DFT-r2SCAN predicts that SrZn2(11-20) surface (#191) (film 11.1 angstroms in thickness) has a work function of 3.05 eV.
DFT-r2SCAN predicts that Ag2CrO2(10-10) surface (#164) (film 5.0 angstroms in thickness) has a work function of 4.70 eV.